Si-terminated IrSi(011) slab with one Ir atom substituted for Si in its uppermost atomic plane, cell edges b₀ < a₀ < c₀; RPBE on rescaled rev-vdW-DF2 geometries (remark: the same calculation in rev-vdW-DF2 missed its lab check on pure metals; reference state: a whole plane shifted sideways, so it may depend on the slab's size); segregation energy (from the like site 4.5 Å deep, negative if this site is favored) -0.58 eV
ferroelectric orthorhombic HfO2, titanium–fluorine complex (Ti_Hf–F_O), charge +2, spin 1/2, on the O site with 3 Hf at a mean 2.10 Å, about C1 symmetry, nucleus: F with 2 Hf at 2.10 to 2.22 Å and 1 Ti at 2.47 Å, part of the defect, 2.77 Å from the atom with the most spin; HSE (remark: the electron may be partly the host's own; in a test radical the isotropic part was over 25% off the all-electron value); isotropic ¹⁹F hyperfine coupling a -9.25 MHz; axial ¹⁹F hyperfine coupling b (A∥ = a + 2b) 1.43 MHz
Ni3Si in Pm-3m, No. 221, chlorine interstitial defect (Cl_i), other low-energy Cl position, neighbors Ni ×6 and Si ×2, 1.24 Å to the nearest regular Ni lattice site, off-site host Ni; r²SCAN; shortest Cl-Ni distance 1.99 Å; shortest Cl-Si distance 2.40 Å
interstitial H in amorphous In-Hf-Zn oxide (In:Hf:Zn = 3:1:2), 145-atom sample no. 3, Fermi level at the conduction band minimum, against ½H2; HISS (remark: a learned potential made the glass; the activation energy is too high, to judge by measurements on In-Ga-Zn oxides); lowest formation energy plus long-range migration barrier (charge +1) 0.73 eV